Simulation summary

* ScNb3O6 [P63/mcm]: HSE06 computed min. direct gap 1.66 eV, mass density 5.93 g/cm³
* HfCa4N4 [Cmcm]: r²SCAN computed min. direct gap 2.02 eV
* NaMgBSe3 [Pnma]: HSEsol computed min. direct gap 3.25 eV, bandgap calculated with spin–orbit coupling (SOC) 2.82 eV, mass density 3.37 g/cm³, ΔE vs. competing phases 108 meV/atom
* In2Se3 [Cm]: HSE06 computed min. direct gap 1.47 eV, bandgap calculated with spin–orbit coupling (SOC) 1.17 eV [expt.: In2Se3 (phase not stated): smallest direct gap 1.42 eV (direct); In2Se3 (α): band gap 1.2 eV]